Calculated properties

Formula, Case, Method, Remark, "ΔE_rxn per molecule (vs uncoated surface + gas, negative if favourable) [eV]"
bare RuO2(110), "ordered monolayer of the alcohol C4H10O (R-OH → RO* + H*, R = butyl, H* on a surface anion), 5.1 molecules per nm², 2 per cell", BEEF-vdW on rev-vdW-DF2 geometries, "not checked against measurements; r2SCAN+rVV10's magnetism here may be an artefact; protons moved, so the layer isn't quite the equation's product; without spin, though the layer may be magnetic", -1.23